Calculated properties

formula  space group  theory  remark  result
Zr2N  I41/amd  r²SCAN  -  11 component of the elastic stiffness tensor in Voigt notation 312 GPa; 12 component of the elastic stiffness tensor in Voigt notation 133 GPa; 13 component of the elastic stiffness tensor in Voigt notation 94.3 GPa; 33 component of the elastic stiffness tensor in Voigt notation 269 GPa; 44 component of the elastic stiffness tensor in Voigt notation 105 GPa; 66 component of the elastic stiffness tensor in Voigt notation 68.2 GPa
In₇Mg₁₂Ba₂  P3̄  r²SCAN  elastically unstable  11 component of the elastic stiffness tensor in Voigt notation 47.6 GPa; 12 component of the elastic stiffness tensor in Voigt notation 43.5 GPa; 13 component of the elastic stiffness tensor in Voigt notation 23.4 GPa; 33 component of the elastic stiffness tensor in Voigt notation 65.2 GPa; 44 component of the elastic stiffness tensor in Voigt notation 13.5 GPa; 14 component of the elastic stiffness tensor in Voigt notation -13.1 GPa